[DFT-PBE] cubic zirconium monogermanide (ZrGe) (Fm-3m): average volume per atom = 20.6 A^3/atom
[DFT (r2SCAN)] orthorhombic B6LaNi2 (Immm): average volume per atom = 9.4 A^3/atom